{"formula": "monoclinic silver(I) carbonate", "xc": "HSE06", "magnetization M [μ_B/atom]": 0.0}
{"formula": "CsNdO2", "sg": "P63/mmc", "xc": "r2SCAN", "formation enthalpy [eV/atom]": -2.8}
{"formula": "Ir3P2SiY3", "sg": "P-62m", "xc": "r2SCAN", "volume [Å³/atom]": 17}
{"formula": "GaGe2As", "sg": "R3m", "xc": "r²SCAN+D4", "electron effective mass m* [m_0]": 0.18}
{"formula": "Ce2ON2", "sg": "P-3m1", "xc": "HSE06", "computed direct gap Eg^dir [eV]": 2.25}
{"formula": "KO2Sc", "sg": "R-3m", "xc": "r2SCAN", "crystallographic density Dx [g/cc]": 3.53, "energy relative to the most stable decomposition products [meV per atom]": -115, "E_coh [eV/atom]": 5.66, "observed": "density 3.46 g/cm³ (α-NaFeO2 type, powder)"}
{"formula": "BiCs2O6Re", "sg": "R3", "xc": "HSE06", "computed direct gap Eg^dir [eV]": 3.89}
{"formula": "CuSi3Y2", "sg": "P6/mmm", "xc": "r²SCAN, from the optical spectrum", "Drude plasma frequency [eV]": 3.42}